DFT results

[r2SCAN meta-GGA] amorphous InGaZnO_x (In/Ga/Zn molar ratio 1/3/6), In atom (with a share of the trapped electrons; neighbours O at 2.06, 2.11 and 2.18 Å; nearest metal Ga at 2.63 Å; 1.62 Å from the defect) at an O vacancy (charge 0; the missing O was bonded to 1 In, 1 Ga and 2 Zn; nearest metals In at 1.6 Å, Ga at 1.9 Å, Zn at 2.1 Å, Zn at 2.1 Å and Zn at 3.5 Å) (remark: not checked against measurements; a learned potential made the glass; with the core hole its sign may differ): initial-state chemical shift of the In 1s binding energy from its mean in the defect-free film = 0.61 eV, initial-state In 1s core-level shift (CLS) from the same atom's binding energy in the pristine structure = 0.58 eV
[DFT (PBEsol)] monolayer of NbOI₂-structured NbOClI with its Cl above and its I below, in a form with the cell's two metals shifted opposite ways, on the polar form's lattice (remark: not checked against measurements): energy relative to the polar phase = 1.74 meV per 8-atom cell
[r2SCAN meta-GGA] amorphous In-Ga-Zn oxide (In:Ga:Zn = 2:1:3), O atom (bonded to 1 In and 2 Zn; 2.74 Å from the defect) at interstitial H (charge +1; as a hydroxyl; nearest metals Zn at 2.4 Å, Zn at 2.5 Å, Zn at 2.6 Å, Ga at 2.9 Å and Zn at 3.2 Å) (remark: not checked against measurements; a learned potential made the glass; includes a lasting rearrangement of the glass; without the cell's charged background, about 0.2 eV higher per unit of positive charge; with the core hole its sign may differ): initial-state chemical shift of the O 1s binding energy from its mean in the defect-free film = -0.71 eV, initial-state O 1s core-level shift (CLS) from the same atom's binding energy in the pristine structure = 0.04 eV
[r2SCAN meta-GGA] A-type La₂O₃, complex of a germanium dopant on a lanthanum site and an yttrium dopant on a lanthanum site, charge -3, atom: Y with 7 O at 2.16 to 3.07 Å, part of the defect: Y Bader charge q (ground state) = 2.17 e
[RPBE//r2SCAN+rVV10] bare MgO film surface, (100) orientation, reaction AlMe3 → AlMe2* + Me* (dissociative adsorption), 1.41 nm² supercell (remark: r2SCAN+rVV10 missed its lab check on barriers): activation energy from the adsorbed state = 1.98 eV, transition-state energy relative to the separated reactants = 1.33 eV, reverse activation barrier Ea(rev) = 0.13 eV
[HSE06 hybrid DFT] InGaZnO₄ (P2/m, #10), complex of a vacancy on the indium sublattice and hydrogen at an interstitial site, cation-ordered model, 6-fold O-coordinated In site, mean neighbour distance 2.19 Å, spin moment 1 μB at charge +1 and 0 μB at charge 0 (remark: one charge is never the lowest (negative U)): (0/+) CTL above the VBM = 1.45 eV, (0/+) CTL below the CBM = 1.57 eV
[PBEsol ΔSCF on r2SCAN+rVV10 geometries] bare, unpassivated (101̄0) GaN, F atom (bonded to Ga of the surface; F-surface Ga 1.78 Å) of reacted NF3 (split into N2 (with N from the slab, on Ga) and 3 × F (on Ga)), adsorbate coverage of 1.01 per nm² (remark: not checked against measurements; other products may be lower): F 1s core-electron binding energy shift (ΔCEBE) relative to F bound to N in an isolated NF₃ molecule = -6.45 eV
[optB86b-vdW on r2SCAN geometries] TiC (Fm-3m), Li on Ti's site (remark: not checked against measurements): Li impurity formation energy, referenced to bulk Li and bulk Ti = 5.99 eV
[r2SCAN+rVV10] (110)-oriented ZnF₂ surface, ligand transfer F* + SiBr4 → Br* + SiFBr3, which hands Br to a top Zn atom (originally bonded to 5 F), 1.65 nm² supercell: new Br–Zn bond length in the product = 2.62 Å
[PBEsol ΔSCF on r2SCAN+rVV10 geometries] clean β-Si₃N₄(0001) surface, Si atom (bonded to 4 F, and to N of the surface) of intact adsorbed SiF4, adsorbate coverage of 0.67 per nm² (remark: its lab check passed, but had no case like this; the surface is metastable, as it has a lower form; partly dissociated, with a bond stretched by over 18%; at best metastable, as a reacted form is lower): Si 2p3/2 binding energy (referenced to the vacuum level of the adsorbate-free surface, calibrated to one measured line) = 110.48 eV, ΔBE(Si 2p3/2) vs. the substrate peak = 3.75 eV
[optB88-vdW//rev-vdW-DF2] SiH2CH3 adsorbed on Ni-terminated δ-Ni2Si(100) (axes b < a < c) precovered with 5.7 Cl per nm², 1.05 nm² cell (remark: the same calculation in rev-vdW-DF2 missed its lab check on clean surfaces; the layer rearranges into a higher form than its reference, and a lower one may exist): E_f [CH₄(g)/SiH₄(g)/H₂(g) reference] = -1.06 eV, change in adsorbate binding energy from the clean surface (positive = weakened, negative = strengthened) = 0.47 eV
[LDA on r2SCAN+rVV10 geometries] a vacancy of O at the 180° domain wall on (010) in polar orthorhombic (Pca21) HfO2, with the tetragonal pattern kept and the polar layers in register, charge 0, defect at (0.25, 0.25, 0.25) of the non-polar parent's cell, 4-fold O site, one defect per 53 Å² of wall, wall moving with oxygen staying in its cation tetrahedron (remark: not checked against measurements; may be far too low, as this method favours a form midway through the step): domain-wall step barrier through the defect, easier direction = 0.178 eV, ΔE‡ of the domain-wall step through the defect, harder direction = 0.248 eV, pristine-wall migration barrier for the same area of wall = 0.191 eV